Y4ScSe4 [I4/m] by r2SCAN -> occupation n_4d per Y atom 2.2, occupation n_3d per Sc atom 1.9, band center ε_3d − EF of occupied Sc states -1.99 eV, occupation n_4p per Se atom 4.6, band center ε_4p − EF of occupied Se states -5.11 eV